[r²SCAN] Ga interstitial near the amorphous HfO₂/amorphous In₃GaZn₂O₈ interface, 3.5 Å into the amorphous HfO2 from interface 1, bonded to 5 O at charge +3, bonded to 1 Hf + 3 O at charge +1 (remark: one site in one model; one charge is only metastable; not converged with the cell's size; the same calculation in HSE06 missed its lab check): ε(+3/+2) − E_VBM, a-In₃GaZn₂O₈ = 2.43 eV, ε(+3/+1) − E_VBM, a-In₃GaZn₂O₈ = 1.93 eV, ε(+2/+1) − E_VBM, a-In₃GaZn₂O₈ = 1.44 eV